DFT results

Q: What does r2SCAN+DMFT at 600 K with a fixed double counting give for FeNi8 in I4/mmm (double counting: fixed, bands: r2scan, kelvin: 600)?
A: The sensitivity of the electrical resistivity to a factor-of-ten decrease in the assumed scattering rate is 35 %, the DMFT power factor in the paramagnetic state at 600 K is 10.6 μW/(cm K²) and the electronic thermal conductivity κ<sub>e</sub> in the paramagnetic state at 600 K from DMFT is 31.7 W/m-K.

Task: estimate the r2SCAN+DMFT at 600 K with a fixed double counting result for tetragonal Co2 Ga3 Mn5 V2 in I4mm, tetragonal (double counting: fixed, bands: r2scan, kelvin: 600).
Answer: sensitivity of the electrical resistivity to a factor-of-ten decrease in the assumed scattering rate 18 %, DMFT power factor in the paramagnetic state at 600 K 0.4 μW/(cm K²) and electronic thermal conductivity κ<sub>e</sub> in the paramagnetic state at 600 K from DMFT 6.9 W/m-K